bare buckled-dimer Si(100), p(2×2) cell, following HCl adsorption to 5.1 × 10¹⁴ molecules cm⁻², removal of one surface atom as SiCl4(g), in-plane supercell area: 1.18 nm2 | rev-vdW-DF2//r²SCAN+rVV10 (remark: not checked against measurements; a rebuilt layer, which a real surface needn't reach; an upper bound) | removal energy (at the easiest site found, with any ligands taken from the surface) 3.79 eV
Cu(111) + 6.1 F/nm² (adsorbed on the bare surface), removal of one surface atom as Cu(g), in-plane supercell area: 0.66 nm2 | r²SCAN+rVV10 (remark: not checked against measurements; an upper bound) | removal energy (at the easiest site found, with any ligands taken from the surface) 4.62 eV
Pt(111) + 1.2 Cl/nm² (adsorbed on the bare surface), removal of one surface atom as Pt(g), in-plane supercell area: 0.80 nm2 | rev-vdW-DF2//r²SCAN+rVV10 (remark: not checked against measurements; an upper bound; r2SCAN+rVV10's magnetism here may be an artefact) | removal energy (at the easiest site found, with any ligands taken from the surface) 6.56 eV
initially bare bixbyite In2O3(111), after replacing 3.4 O per nm² by 2 Br each, removal of one surface atom as InBr3(g), 1.78 nm² cell | rev-vdW-DF2//r²SCAN+rVV10 (remark: not checked against measurements; a rebuilt layer, which a real surface needn't reach; an upper bound) | removal energy (at the easiest site found, with any ligands taken from the surface) 1.93 eV